Simulation summary

compound	case	functional	result
aqueous [TeO(H3SiO4)(OH)4]⁻	octahedral, singlet, ligand bound by 1 O, protonated at O ×3; ligand, in any protonation state: silicate	ωB97M-V/SMD//B3LYP-D4 with no outer waters	net atomic charge of tellurium from intrinsic atomic orbitals 2.80 e; H3SiO4 ligand charge (IAO) -0.69 e; mean IAO charge of the hydroxo ligands -0.51 e; IAO atomic charge of the oxido ligand -1.09 e; q_IAO(most positive H) 0.423 e
[TeO2(OH)]⁻(aq)	singlet, trigonal-pyramidal structure	ωB97M-V/SMD//B3LYP-D4 with no outer waters	net atomic charge of tellurium from intrinsic atomic orbitals 1.95 e; average oxo ligand charge (IAO) -1.2 e; IAO charge on the hydroxide ligand -0.55 e; q_IAO(most positive H) 0.388 e